Formula; Space group; System; Theory; Remark; Result
O_i defect in amorphous In-Ga-Zn oxide, cation ratio In:Ga:Zn = 3:1:1; -; at a site where it rests at charge 0 as a peroxide ion, with O bonded to In at 2.16 Å, In at 2.19 Å, and O bonded to In at 2.16 Å, In at 2.19 Å, Zn at 2.48 Å, Fermi level at the conduction band minimum, against ½O2; HISS; "a learned potential made the glass; not checked against measurements, and a related check on crystals missed; a single hole may be bound too weakly; one site in one model"; charged-state formation energy (q = -1) -0.18 eV
(100) surface of HfF4; -; reaction Hf(hfac)4* → Hf vacancy + Hf(hfac)4(g) at a top Hf atom (originally bonded to 6 F), simulation cell with a 1.52 nm² cross-section parallel to the surface; rev-vdW-DF2//r2SCAN+rVV10; "not checked against measurements; a state may be metastable; crowded by its periodic images"; energy to desorb the etch product 0.82 eV
aqueous-phase [MoCl2(OH)3(H2O)]−; -; distorted octahedral, triplet; ωB97M-V/SMD//B3LYP-D4 with no outer waters; -; "WBI_min(Mo–Cl) 0.50; maximum Mo–Cl bond order (Wiberg) 0.53; Mo–OH Wiberg bond index (min) 0.73; largest Mo–O(hydroxo) Wiberg bond index 0.85; WBI(Mo–OH₂) 0.21"
cubic Cu; Fm-3m; Si_Cu-N_i pair, 108-site supercell, pair separation 3.30 Å, 3 common host neighbors, N coordinated by 6 Cu; r2SCAN meta-GGA; not checked against measurements; binding energy (positive for attraction) -0.122 eV
breakdown of Mo(CO)(NO) already adsorbed on molybdenum (110) into Mo(NO)* and CO*; -; -; rev-vdW-DF2; -; "breaking Mo-C bond distance at the TS 2.74 Å; ν‡ (magnitude of the imaginary frequency, fixed slab) 136 cm⁻¹; net charge on the adsorbate at the saddle point (Bader partitioning) -1.95 e; ΔE_ZPE‡ for the forward reaction 0.01 eV"
short-circuited Pd(111)/Hf0.5Zr0.5O2(111)/Pd(111) capacitor with the film in the ferroelectric Pca2_1 phase; -; 6-cation-plane slab with ordered cations, fcc Pd epitaxially strained to the slab, atomically abrupt contacts, no domain walls, zero of polarization at cubic fluorite; TASK on r2SCAN+rVV10 geometries; "the same calculation in r2SCAN+rVV10 missed its lab check; includes any change in the interface's bonding"; change in electron Schottky barrier height on polarization reversal (P away from minus toward the electrode) 0.18 eV
BO on Al-terminated Al3Ta(110); -; -; rev-vdW-DF2; -; "d_min(B–Ta), adsorbate B to surface Ta 2.17 Å; d_min(B–Al), adsorbate B to surface Al 2.18 Å; d_min(O–Al), adsorbate O to surface Al 1.92 Å; B-O bond length of the adsorbed species 1.31 Å"
AlN, layered hexagonal, buckling suppressed by constraint, cation-site dopants Ca (4.17%) and Ta (2.08%); -; zero pressure, one Al45Ca2TaN48 SQS; DFT-LDA; not checked against measurements; "a 3.312 Å; unit-cell parameter c 4.146 Å"
amorphous Ta2O5 surface with an OH density of 4.7 nm⁻²; -; "reaction [C4H9S]* + Ru(tmm)(CO)3 → [C4H9S]Ru(tmm)(CO)2* + CO (Ru(tmm)(CO)3 = tricarbonyl(trimethylenemethane)ruthenium) at a full inhibitor layer of butanethiol (bound by BuSH + OH* → C4H9S* + H2O; 3.1 per nm²), cell footprint 1.27 nm²"; HSE06-D3(BJ)//r2SCAN+rVV10; "not checked against measurements; an unconfirmed saddle; one patch of a glass that a learned potential made; the slab has a lower form"; "ETS − E(separated reactants) 1.26 eV; reaction barrier from the adsorbed state 1.94 eV"
fluorinated monoclinic ZrO2(-111), with 18.0 F per nm²; -; reaction Zr* + 4 F* + 3 SiH4(g) → Zr vacancy + ZrH3F(g) + 3 SiH3F(g) at a top Zr atom (originally bonded to already come out onto the surface, 6.4 Å from its site, and has 6 F), in a rebuilt form of the surface, 1.33 nm² cell; rev-vdW-DF2//r2SCAN+rVV10; "r2SCAN+rVV10 missed its lab check on which materials etch; the surface has many rebuilt forms, and lower ones may exist; the surface is metastable, as it has a lower form"; ΔE_overall per atom removed 5.71 eV
the aqueous reaction HF + SiF2(SiH3)2 → SiF3(SiH3) + SiH4; -; undissociated molecules at 1 mol/L in pure water, no explicit solvent; ωB97M-V/C-PCM//B3LYP-D4; checked against only a few measurements; ΔG_rxn at 25 °C -159.9 kJ/mol
reactant complex of the gas-phase reaction HfCp2Cl2 + Si(OH)(NH2)3 → Hf(OSi(NH2)3)Cp2Cl + HCl; -; "singlet; second reactant: a molecular model of a silanol on nitride; surface modeled: silicon nitride"; PBE0-D3(BJ)//ωB97X-D3(BJ); not checked against measurements; ΔH(298 K) relative to separated reactants -36.3 kJ/mol
hydroxylated monoclinic ZrO2(-111), with 4.5 bridging OH per nm²; -; full inhibitor layer of ethanol (bound by EtOH + OH* → C2H5O* + H2O), 1.33 nm² cell, 4.5 molecules per nm²; rev-vdW-DF2//r2SCAN+rVV10; r2SCAN+rVV10 missed its lab check on layers' densities and losses; "average reaction energy per molecule -0.17 eV; reaction energy for returning the most weakly bound molecule to the layer -0.12 eV"
β-phase Si3N4(0001) with 6.0 NH2 and 6.0 NH per square nanometre and CHF3 adsorbed on it; -; molecular adsorption, coverage 0.67 nm⁻²; r2SCAN+rVV10; not checked against measurements; adsorption energy (negative if bound) -0.48 eV
H_i defect in amorphous In-Ga-Zn oxide, cation ratio In:Ga:Zn = 3:1:2; -; 168-atom supercell, sample 4; HSE06 hybrid DFT; "a learned potential made the glass; the activation energy is too high, to judge by measurements"; Em (long-range, from the deepest site), q = +1 1.23 eV
monoclinic HfO2; -; Te_O, 3-fold Hf-coordinated O site, mean distance 2.08 Å, total magnetic moment 1 μB for q = +3 and 0 μB for q = +2, metastable configuration for q = +3; HSE06 hybrid DFT; "it has rearranged away from the named sites; one charge is never the lowest (negative U); such values missed their lab check"; "Franck–Condon relaxation energy in charge state +3 after a vertical transition from charge state +2 0.95 eV; Huang–Rhys factor on the q = +3 potential energy surface, starting from the q = +2 structure 24; effective phonon energy ħΩ in charge state +3, along the +3/+2 configuration coordinate 32 meV; Franck–Condon relaxation energy in charge state +2 after a vertical transition from charge state +3 1.02 eV; Huang–Rhys factor on the q = +2 potential energy surface, starting from the q = +3 structure 27; effective phonon energy ħΩ in charge state +2, along the +3/+2 configuration coordinate 32 meV"
O vacancy near the interface of HfO2/SiO2 on the (001) surface of Si; -; 4.5 Å into the amorphous HfO2 from interface 2, the first interface of SiO2 with HfO2, at a site bonded to 3 Hf, Fermi level at the VBM of Si, against O2 molecules; HISS; "one site in one model; not checked against measurements"; ΔHf (q = 0) 6.63 eV
orthorhombic Hf0.5Zr0.5O2(100) on amorphous SiO2; -; "Zr atom (bonded to 7 O at 1.99 to 2.60 Å; 2.4 Å from the defect's centre; 3.9 Å into the orthorhombic Hf0.5Zr0.5O2 from the interface) at an O vacancy (charge +2; 1.8 Å into the orthorhombic Hf0.5Zr0.5O2 from the interface) in a stack"; HSE06 ΔSCF; "atoms' shifts narrowly missed their lab check; one small model of the interface; the alloy is an ordered stand-in"; Zr 3d chemical shift relative to the same atom in the absence of the defect 0.27 eV
Cu interstitial in hydrogenated amorphous silicon carbonitride (a-SiCN:H, 39 at.% H); -; EF at midgap; r2SCAN meta-GGA; "not checked against measurements; the glass is a bond-switching model; no lower charge was tried"; equilibrium charge state -1 e
bare Co(0001); -; "MoCl5 adsorbed on a full inhibitor layer of (dimethylamino)trimethylsilane (bound by SiMe3(NMe2) → SiC5H14N* + ½ H2; 2.0 per nm²), less one molecule per cell,, 1.47 nm² cell"; r2SCAN+rVV10; not checked against measurements; molecular adsorption energy, E(surface + molecule) − E(surface) − E(molecule) -5.25 eV
asymmetric 45.0° grain boundary (4 -4 1)/(-1 -14 10) (Σ99) in fluorite CoSi2; -; -; DFT (PBEsol); not checked against measurements; grain boundary energy 1.28 J/m^2
hydroxylated anatase TiO2 (001) surface, terminal OH density 4.7 nm⁻², following replacement of 1.6 OH nm⁻² by Cl; -; reaction OH(surface) + HCl(g) → Cl(surface) + H2O(g), simulation cell with a 1.28 nm² cross-section parallel to the surface; r2SCAN+rVV10; not checked against measurements; "average ΔE of reaction over the coverage range from zero to the present coverage -0.05 eV; mean energy of reaction for raising the coverage from 0.8 per nm² to this value -0.01 eV"
hydrogen interstitial defect in a-In-Zn-O, In/Zn = 2/1; -; charge state q = +1, hydroxyl with r(O–Zn) = 2.04 Å, r(O–In) = 2.21, 2.27 Å and r(H···O) = 2.05 Å to the next O; r2SCAN meta-GGA; "a learned potential made the glass; this method's wavenumbers just missed their lab check"; "harmonic wavenumber of the O–H stretching mode 3448 cm⁻¹; d(O–H) 0.981 Å; Bader charge of H 0.60 e"
single gas-phase pair of neutral Ni and Cd atoms; -; lowest electronic state found, unrestricted calculation; scalar-relativistic Hartree-Fock; unlike r2SCAN's; "number of unpaired electrons (nα − nβ) at r = 0.3 Å 2; number of unpaired electrons (nα − nβ) at r = 0.8 Å 2; number of unpaired electrons (nα − nβ) at r = 1.2 Å 2; number of unpaired electrons (nα − nβ) at r = 1.5 Å 2; number of unpaired electrons (nα − nβ) at r = 1.6 Å 2; number of unpaired electrons (nα − nβ) at r = 1.8 Å 2"
single Mn adatom on H/Ru(0001) (θ_H = 1 ML in fcc hollows); -; -; transition-state theory on RPBE with r2SCAN+rVV10's prefactor; the same calculation in r2SCAN+rVV10 missed its lab check on barriers; "single-path hopping rate in the most favourable direction at 25 °C 4.5e+08 s⁻¹; single-path hopping rate in the most favourable direction at 100 °C 2.7e+09 s⁻¹; single-path hopping rate in the most favourable direction at 250 °C 2.1e+10 s⁻¹; single-path hopping rate in the most favourable direction at 400 °C 6.7e+10 s⁻¹"
*SiClN(C(CH3)(NCH3))(CH3) → *Me-amd + *SiCl on CoSi(100) (Co/Si-term.); -; Me-amd: N,N'-dimethylacetamidinate; harmonic transition-state theory on rev-vdW-DF2; this method missed its lab check on barriers; "log10 of the rate constant of the forward reaction in s⁻¹ at 200 °C 12.5; log10 of the rate constant of the forward reaction in s⁻¹ at 300 °C 12.5; log10 of the rate constant of the forward reaction in s⁻¹ at 400 °C 12.6; lg(k_rev/s⁻¹) at 300 °C, site-normalised, unit coverages 8.9"
gas-phase dissociative ionization e⁻ + RuMe(CO) → Ru(CO) + CH3⁺ + 2 e⁻; -; -; PBE0-D3(BJ)//ωB97X-D3(BJ); not checked against measurements; Eth (thermochemical, 0 K) 12.27 eV
Er-doped polar orthorhombic Hf0.5Zr0.5O2 (Pca2₁) with Er on 6.25% of cation sites and charge-compensating vacancies on 1.56% of O sites; -; (111) film, in-plane biaxial strain 0%, a single quasi-random Hf15Zr15Er2O63 configuration; r2SCAN+rVV10; -; "CN_eff(O) 3.4; mean O bond length 2.140 Å"
hafnium-doped zinc blende AlN, 12.5% of cation sites, with vacancy compensation on 4.17% of cation sites; -; zero pressure, one Al40Hf6N48 SQS; DFT-LDA; not checked against measurements; relative energy with respect to the wurtzite phase 86.7 meV per formula unit
CHClI⁺ + Br + 2e⁻ channel in electron ionization of gaseous CHClBrI; -; -; CCSD(T)//ωB97X-D3(BJ); -; Eth (thermochemical, 0 K) 10.45 eV
a-InGaZnO4 obtained at a quenching rate of 3 K ps⁻¹; -; "O atom (bonded to 1 In and 2 Ga; 2.77 Å from the defect) at interstitial H (charge -1; as a hydroxyl; nearest metals Ga at 2.3 Å, Ga at 2.5 Å, In at 2.7 Å, In at 2.9 Å and Ga at 2.9 Å)"; LAK on r2SCAN geometries; "such values missed their lab check; a learned potential made the glass; it may ionize in a larger cell; metals trap two of the electrons, and in HSE06 such forms are almost never as stable as charge +1; includes a lasting rearrangement of the glass"; oxygen-17 quadrupolar coupling C_Q 5.38 MHz
reaction Rh(EtCp)* + O* → Rh* + cyclo[C(CH2CH3)(O)CHCHCHCH]* on Rh(211); -; -; optB88-vdW//rev-vdW-DF2; this method puts whole depositions too far uphill; reaction energy at infinite separation of the adsorbed species 1.09 eV